When Bi2NiScO6 [Pc] is calculated with r²SCAN+U, the hole mass (at 3° from c) is 4.6 m_e, the hole mass (along b) is 4.8 m_e and the hole mass (at 3° from the normal to the bc plane) is 10 m_e.
We ran r²SCAN+rVV10 on C11H20N2O2 [Pc] and found that its hole mass (at 3° from c) is 5.4 m_e, its hole mass (at 3° from the normal to the bc plane) is 22 m_e and its hole mass (along b) is 30 m_e.
When ordered K0.5Na0.5MgSi2O5F [C2/m] is calculated with r²SCAN, the hole mass (at 2° from a) is 4.0 m_e.
When MgZn2S3 [Cmc21] is calculated with r²SCAN, the hole mass (along b) is 1.4 m_e, the hole mass (along c) is 1.4 m_e and the hole mass (along a) is 1.5 m_e.
When Na3Ba2B6O12F [P63/m] is calculated with r²SCAN, the hole mass (in the ab plane) is 1.9 m_e and the hole mass (along c) is 30 m_e.
When Cs2CaSn2S4 [C2/m] is calculated with r²SCAN+rVV10, the hole mass (at 25° from [101]) is 0.45 m_e, the hole mass (along b) is 1.6 m_e and the hole mass (at 19° from [10−1]) is 3.6 m_e.
When AgCrF6 [P-1] is calculated with r²SCAN+U, the hole mass (at 5° from the normal to the ac plane) is 4.3 m_e, the hole mass (at 7° from a) is 6.4 m_e and the hole mass (at 6° from c) is 8.6 m_e.
We ran r²SCAN+rVV10 on SrSe2 [Pnma] and found that its hole mass (along b) is 0.22 m_e, its hole mass (along c) is 1.2 m_e and its hole mass (along a) is 1.3 m_e.
We ran r²SCAN+rVV10 on C16H13ClO2S [P-1] and found that its hole mass (at 26° from [111]) is 3.2 m_e, its hole mass (at 17° from [11−1]) is 12 m_e and its hole mass (at 13° from [1−10]) is 26 m_e.
We ran r²SCAN+rVV10 on Tl3PaV2Te6 [C2/m] and found that its hole mass (along b) is 2.4 m_e, its hole mass (at 6° from [101]) is 2.6 m_e and its hole mass (at 16° from [10−1]) is 3.3 m_e.
We ran r²SCAN+rVV10 on Tl3SeBr [C2/m] and found that its hole mass (at 3° from the normal to the bc plane) is 0.31 m_e, its hole mass (along b) is 0.32 m_e and its hole mass (at 3° from c) is 0.64 m_e.
When Cs2PdCl4 [P4/mmm] is calculated with r²SCAN+rVV10, the hole mass (in the ab plane) is 24 m_e and the hole mass (along c) is 9.2 m_e.
When BiMnO2Cl [P21/m] is calculated with r²SCAN+U+rVV10, the hole mass (along b) is 5.2 m_e and the hole mass (at 4° from c) is 6.8 m_e.
When AgAs3O8 [C2/m] is calculated with r²SCAN, the hole mass (at 4° from a) is 4.3 m_e, the hole mass (at 4° from the normal to the ab plane) is 8.8 m_e and the hole mass (along b) is 9.5 m_e.
When (H3O)(HF)3F [P-1] is calculated with r²SCAN+rVV10, the hole mass (at 6° from [1−11]) is 4.4 m_e, the hole mass (at 12° from [111]) is 15 m_e and the hole mass (at 25° from [10−1]) is 39 m_e.
When TlI-type AgCl [Cmcm] is calculated with r²SCAN, the hole mass (along c) is 0.55 m_e and the hole mass (along a) is 0.75 m_e.